r²SCAN run on ZrRh₅Ga₄ in P4/mmm finished: plasma frequency = 4.16 eV, rms Fermi velocity = 5.23 ×10⁵ m/s, resistivity times mean free path = 17.5 ×10⁻¹⁶ Ω m², lowest plasma frequency = 3.64 eV, highest plasma frequency = 4.40 eV, resistivity times mean free path along best axis = 14.9 ×10⁻¹⁶ Ω m²
r²SCAN run on Pr2Ni7 in R-3m finished: plasma frequency = 2.38 eV, rms Fermi velocity = 2.05 ×10⁵ m/s, resistivity times mean free path = 19.9 ×10⁻¹⁶ Ω m², lowest plasma frequency = 1.92 eV, highest plasma frequency = 2.58 eV, resistivity times mean free path along best axis = 17.3 ×10⁻¹⁶ Ω m²